First-principles data

Within harmonic transition-state theory on rev-vdW-DF2, the reaction Mo((CH3)3CN)2(N(CH3)2)2* → Mo((CH3)3CN)2(CH3NCH2)(N(CH3)2)* + H* on Mo(110) precovered with 9.1 O per nm² (1.75 nm² cell) (remark: this method missed its lab check on clean surfaces' barriers; the barrier may be too high, as the path starts above the reactants' lowest state; the layer rearranges into a higher form than its reference, and a lower one may exist; may be too fast, as any rise to the separated fragments isn't counted) is found to have a log10 of the reactive sticking probability at 300 °C, assuming no blocking by the layer of 0.0. HCN dissociation to CH + N on Ru(0001) with 9.8 preadsorbed CH per nm² (1.02 nm² cell) was studied in harmonic transition-state theory on RPBE//rev-vdW-DF2 (remark: any barrier to entering the layer is left out), where its log10 of the reactive sticking probability at 300 °C, assuming no blocking by the layer equals -7.1. the reaction Rh(acac)3* → Rh(acac)2* + acac* on Rh(111) precovered with 3.8 NH per nm² (1.57 nm² cell, acac: acetylacetonate) was studied in harmonic transition-state theory on rev-vdW-DF2 (remark: this method missed its lab check on clean surfaces' barriers; any barrier to entering the layer is left out; only an estimate, as no saddle converged; may be too fast, as any rise to the separated fragments isn't counted), where its log10 of the reactive sticking probability at 300 °C, assuming no blocking by the layer equals -7.5. Within harmonic transition-state theory on optB88-vdW//rev-vdW-DF2, the reaction C2H2* → 2 CH* on Ir(111) precovered with 7.8 CH per nm² (1.03 nm² cell) (remark: the same calculation in rev-vdW-DF2 missed its lab check on clean surfaces' barriers; the barrier may be too high, as the path starts above the reactants' lowest state; any barrier to entering the layer is left out) is found to have a log10 of the reactive sticking probability at 300 °C, assuming no blocking by the layer of 0.0.